Simulation summary

* CaC2 (space group Pa-3): r²SCAN theoretical bandgap energy 3.6 eV
* delafossite CuTaN2 (space group R-3m), no spin: r²SCAN modulus of rigidity 67 GPa, E 183 GPa
* YMgAl (space group Imma): GGA-PBE heat of formation -0.3 eV atom⁻¹
* Mn2TlSbTe (space group P4mm): r²SCAN heat of formation -0.3 eV atom⁻¹
* Na2CuSiO4 (space group Pc): r²SCAN theoretical density 3.42 g cm⁻³, cohesive energy 4.78 eV atom⁻¹
* Sr2SiO4 (space group P-3m1): DD-r2SCANH with spin-orbit coupling theoretical bandgap energy 7.5 eV
* cubic K2PdBr6, gap: HSE06, wavelength: 589, thickness: 500: an independent-particle absorption spectrum (r2SCAN+rVV10, shifted to HSE06's gap) theoretical absorption onset relative to the band gap 0.65 eV, polarization-dependent absorption edge shift 0.00 eV, linear absorption coefficient at a wavelength of 589 nm 10.45 per μm, photovoltaic efficiency limit for an absorber thickness of 500 nm 15.1 %, index of refraction at 589 nm 3.13, birefringence (λ = 589 nm) 0.000
* K2MnVO5 (space group Ima2): r2SCAN+U theoretical density 3.29 g cm⁻³, energy relative to competing phases 167 meV atom⁻¹
* Cs2LiBiF6 (space group Fm-3m), gap: HSE06, wavelength: 589, thickness: 500: r²SCAN theoretical EP at the smallest direct gap 2.05 eV
* LaNiGa3 (space group I4mm): r²SCAN theoretical density 7.21 g cm⁻³, energy relative to competing phases -6 meV atom⁻¹, cohesive energy 4.09 eV atom⁻¹, density of states at the Fermi level 0.46 per eV per atom
* Y12Pd2In3 (space group I4/mmm): r²SCAN heat of formation -0.5 eV atom⁻¹
* YCo4Ni (space group P63/mmc): r²SCAN heat of formation -0.1 eV atom⁻¹